We ran PBEsol on HfNiGa (I4mm) (remark: without LO-TO splitting) and found that its ω_max(Γ) is 206 1/cm.

We ran r2SCAN on AlLa2Y (I-4m2, tetragonal) and found that its crystal density is 5.495 g/cm³, its avg. NN distance rNN is 3.450 Å, its cell length a is 4.879 Å, its length of lattice vector c is 9.997 Å and its average nearest-neighbor distance at the 12-coordinate Al site is 3.478 Å.